Simulation summary

Crystal, Symmetry, Method, Result
PuMnNaCl₆, P3̄1c, r2SCAN+U+rVV10, Mn–Cl nearest-neighbor distance 2.54 angstrom; Pu–Cl nearest-neighbor distance 2.72 angstrom; Na–Cl nearest-neighbor distance 2.80 angstrom
ScCo2BC, Cmcm, DFT (r2SCAN), DOS(E_F) 0.54 per eV per atom
iodine pentoxide, P2₁/c, r2SCAN + spin-orbit coupling, hole-band spin splitting 0.00 meV; VB spin-splitting coefficient α 0.00 eV Å; spin splitting of the conduction band 0.00 meV; spin-splitting coefficient α_CB 0.00 eV Å
CrInAuTe₃, Cmcm, r2SCAN+rVV10, largest sphere-integrated spin magnetisation 3.29 μB; energy of the lowest competing magnetic order relative to the lowest altermagnetic order -31 meV per magnetic atom